Computed values

Calculations on NaAgTcF6 (P-31c) with r2SCAN yield a calculated Eg of 2.5 eV.

With r2SCAN, we obtain for LaPtAs (I41md) a magnitude of CQ(As) of 63.7 MHz and a maximum arsenic nuclear quadrupole resonance (NQR) frequency of 32.3 MHz.

Calculations on BiSbTeO₆ (P-31c) with r2SCAN yield a bandgap pressure coefficient αP of -12.1 meV/GPa, a calculated bandgap volume deformation potential αV of 1.48 eV, a calculated logarithmic volume derivative of the minimum direct bandgap of 1.48 eV and an incompressibility K of 122 GPa.

With r2SCAN, we obtain for CuHfGe (I4/mmm) a 450 nm reflectance of 47 %, a 550 nm reflectance of 48 %, a 633 nm reflectance of 49 % and a 650 nm reflectance of 49 %.